First-principles data

| Crystal | Case | Functional | Upward displacement of the H atom at 2.26 fs [angstrom] | Upward displacement of the H atom at 5.26 fs [angstrom] | Upward displacement of the H atom at 9.74 fs [angstrom] | Upward displacement of the H atom at 16.1 fs [angstrom] |
|---|---|---|---|---|---|---|
| Si0.5Ge0.5(100)(2×1) with one H at each end of every dimer, after taking up 0.8 × 10¹⁴ HCl/cm² | recoil ejection of H from the surface, PKA: H with 1 H–Ge bond to the surface, depth from topmost atom: 0.41 Å, E_PKA = 3.327 eV, direction: outward normal, cell: 1.22 nm², temperature: 0 K, one trajectory | r²SCAN molecular dynamics | 0.53 | 1.05 | 1.56 | 2.06 |